{"formula": "ZrCo7", "sg": "Fm-3m", "case": "on the lattice of ZrIr7", "xc": "OFR2", "mean density of states in a window of roughly ±0.2 eV centred on EF [states/eV per atom]": 0.634, "DOS spin polarization near EF [%]": -60.44, "highest spin magnetic moment among all atomic sites [μ_B]": 1.999}
{"formula": "Y4LaIn3O12", "sg": "P-1", "xc": "HSE06", "calculated E_gap [eV]": 4.32}
{"formula": "BaSr4Mg", "sg": "Amm2", "xc": "HSE06", "ΔEf [eV atom⁻¹]": 0.06}
{"formula": "Ga4AlP2As3", "sg": "Imm2", "xc": "GGA-PBEsol", "atomic volume [Å^3/atom]": 21.7}
{"formula": "Ag3AlGa2S6", "sg": "P31c", "case": "+1.6% [11-20] uniaxial strain", "xc": "r²SCAN", "c lattice constant [Å]": 13.65, "D_calc [g cm⁻³]": 5.028, "mean nearest-neighbour (NN) spacing [Å]": 2.417, "distance from silver to the closest atom in its first coordination shell [Å]": 2.418, "d_max from Ag to its first coordination shell [Å]": 2.778, "average transverse strain [%]": -0.496}
{"formula": "Mg3Cd2ZnSe6", "sg": "P-4m2", "xc": "HSEsol", "calculated E_gap [eV]": 2.41}
{"formula": "HfGe2Si3N8", "sg": "Cc", "xc": "r²SCAN", "calculated minimum direct band gap [eV]": 3.545}
{"formula": "Sr2Cr3O3S2", "sg": "Pbam", "xc": "r²SCAN", "net spin moment [μB/atom]": 1.20}
{"formula": "ZrSnSSe3", "case": "two-dimensional crystal", "xc": "LDA", "ΔEf [eV atom⁻¹]": -0.81}
{"formula": "Mn4CoGe", "sg": "Cmmm", "xc": "MACE-MPA-0 (machine-learned potential)", "remark": "without LO-TO splitting", "highest Γ-point phonon frequency [cm-1]": 225}
{"formula": "LiAgWO4", "sg": "I-4", "xc": "DD-RSH-CAM", "calculated E_gap [eV]": 6.11}
{"formula": "ordered Zr0.5Ti0.5Se3", "sg": "P-1", "xc": "r2SCAN+D3(BJ)", "D_calc [g cm⁻³]": 5.580, "mean nearest-neighbour (NN) spacing [Å]": 2.485, "length of lattice vector a [Å]": 6.484, "b lattice parameter [Å]": 6.511, "c lattice constant [Å]": 10.05, "average Se-site bond length (4 nearest neighbors) [Å]": 2.711}
{"formula": "Au7Al3", "sg": "C2/m", "xc": "PET-OMat-S (machine-learned potential)", "ΔEf [eV atom⁻¹]": -0.28}
{"formula": "WCoNi6", "sg": "P4/mmm", "xc": "PET-OMat-S (machine-learned potential)", "C44 [GPa]": 128.6, "νH": 0.313, "aggregate compressional wave velocity VP [km/s]": 5.552, "vt (polycrystal) [km/s]": 2.895, "Debye temperature (elastic) [K]": 428.3}
{"formula": "Mg2GdAg", "sg": "I4/mmm", "case": "at 1.5 GPa", "xc": "MACE-MPA-0 (machine-learned potential)", "atomic volume [Å^3/atom]": 22.0}
{"formula": "NbMoCo4", "sg": "F-43m", "xc": "MACE-MPA-0 (machine-learned potential)", "ΔEf [eV atom⁻¹]": -0.06}